Computed values

## tetragonal HfTiSi2S8 [I-4m2]
rev-vdW-DF2 results
calculated minimum direct band gap: 1.090 eV

## beta-lutetium borate
LDA results
formation energy from the elements: -3.37 eV per atom